Calculated properties

SrAl3.6Ga0.4O7 (space group C2/c), disordered solid solution; HSE06 hybrid DFT; calculated E_gap with SO coupling: 5.40 eV; calculated band gap bowing parameter: 0.31 eV